Simulation summary

formula, symmetry, case, method, remark, result
Mo(110)-(2×1) with 0.5 ML of O in threefold hollow sites, -, "surface O atom (bonded to 3 Mo, and to Sn of the adsorbate; 0.1 Å above the adsorbate-free surface's top heavy atom; one of 2 alike) beside intact adsorbed Sn(NMe2)4, coverage 0.89 per nm²", r2SCAN ΔSCF on r2SCAN+rVV10 geometries, "its lab check passed, but had no case like this", Fermi-referenced O 1s XPS binding energy calibrated to a single measured peak 530.51 eV
OH-terminated α-cristobalite SiO2(101) bearing 4.9 single Si–OH groups per square nanometer, -, "surface O atom (bonded to H and Si, and to Hf of the adsorbate; level with the adsorbate-free surface's top heavy atom) beside the adsorbed product of the step O-Hf(NEtMe)3* + H → O-Hf(NEtMe)2(NMeCHMe)* + H2 (earlier: Hf(NEtMe)4 binds at O-H and loses NEtMe as HNEtMe), coverage 0.61 per nm²", r2SCAN ΔSCF on r2SCAN+rVV10 geometries, "its lab check passed, but had no case like this; the product may have lower forms; less sure, as electrons probably drifted into a level that the hole pulls down", O 1s XPS binding energy referred to the vacuum level of the surface before adsorption and calibrated to a single measured peak 538.96 eV; O 1s chemical shift referenced to the substrate's own O 1s line 0.99 eV; O 1s final-state shift vs. the substrate line 0.09 eV
gallium(III) nitride, P6_3mc, "ordered substitutional alloy with In occupying 1/2 of the Ga sites, wurtzite structure, neutral GaInN2 cell of symmetry P3m1, In fills whole (0001) planes, in tension along [0001], other stresses relaxed", r2SCAN meta-GGA, -, transverse strain along [2-1-10] at 15% tensile strain -2.0 %; transverse strain along [2-1-10] at 16.2% tensile strain -1.9 %; transverse strain along [2-1-10] at 17.5% tensile strain -1.8 %
the Ta adatom on Si-terminated CuAl2-type Ta2Si(211), -, top atoms shifted to the lowest form found in the cut's own cell, PBEsol + transition-state theory with r2SCAN vibrations, the same calculation in r2SCAN missed its lab check on pure metals' adatoms; a lower path may exist; this form of the face wouldn't be stable in equilibrium, "log10 of the defect diffusion coefficient in cm²/s at 300 °C perpendicular to [-111] -19.7; log10 of the surface mass-transport diffusivity δD (cm³/s) at 100 °C across [-111], stoichiometric crystal -48.3; log10 of the surface mass-transport diffusivity δD (cm³/s) at 300 °C across [-111], stoichiometric crystal -34.1; log10 of the surface mass-transport diffusivity δD (cm³/s) at 400 °C across [-111], stoichiometric crystal -30.2"